Computed values

Within DFT (r2SCAN), Sc2TeO6 (P4_2/mnm) is found to have a formation energy from the elements of -2.69 eV per atom.
Li2PtO2 (Immm) was studied in r2SCAN+rVV10, where its maximum directional lattice thermal conductivity at 300 K from the Boltzmann transport equation with r2SCAN equals 28.37 W/m-K.
Within BSE on r2SCAN, Li2CaHfF8 (I-4) is found to have a linear dichroism in F K-edge XAS of 1.09 Mb and a Bethe-Salpeter exciton binding energy Eb of the first F 1s absorption peak of 0.8 eV.
Within rev-vdW-DF2, SrBiO2I (Cmcm) is found to have a calculated direct gap Eg^dir of 3.23 eV.
Within derived from displacements and Berry phases for the dielectric response (r2SCAN), CuMg2V2O8 (P21/c) is found to have a lowest polar phonon frequency of 129 cm-1.
Within r2SCAN+rVV10, scandium indium sulfide (ScIn3S6) (R3) is found to have a density of 4.43 g/cm3, an energy relative to competing phases of 29 meV/atom and a crystal binding energy relative to isolated atoms of 4.17 eV per atom.
The (110) surface of RhZn6 (Cmmm) was studied in r2SCAN+rVV10, where its surface formation energy equals 1.25 J/m^2.
Within DFT (r2SCAN), rubidium zinc gold sulfide (RbZnAuS2) (Cmme) is found to have a density of 5.42 g/cm3, an energy relative to competing phases of 15 meV/atom and a crystal binding energy relative to isolated atoms of 3.22 eV per atom.
Within DFT (r2SCAN), strontium indium nitride (SrIn2N2) (R-3m) is found to have a density of 6.51 g/cm3, an energy relative to competing phases of -36 meV/atom and a crystal binding energy relative to isolated atoms of 3.69 eV per atom.
Sc3S4 (Cmmm) was studied in linear response in r2SCAN, where its electron-phonon mass enhancement parameter λ equals 0.23.
ordered Mg0.25Zn0.75Te (I-42m) (carriers: holes) was studied in PBEsol, with HSE06's band energies, where its acoustic-phonon contribution to the hole resistivity, to the nearest 5% equals 10 % and its density of states effective mass m*d of holes from HSE06 bands equals 0.85 m_0.
In3Te2 (R-3m) was studied in r2SCAN, for the best-conducting or the mean polarisation (remark: above a zero of ε1 at 1.00 eV that is too damped to count), where its lowest plasmon energy for the most conductive or the average polarisation equals 13.25 eV.
Within optB86b-vdW, AuGeTe (Pmn2_1) is found to have a formation energy from the elements of -0.03 eV per atom.
Within HSE06 with spin-orbit coupling where it matters, over all directions, In5As3Se3 (Pmm2) is found to have an average electron effective mass of 0.10 m_0.
Within r2SCAN+rVV10, AgCuInGaTe4 (I-4) is found to have a K0 of 51 GPa.
The (11-22) surface of U2Co3Si (P63/mmc) was studied in DFT (r2SCAN), where its surface formation energy equals 2.14 J/m^2.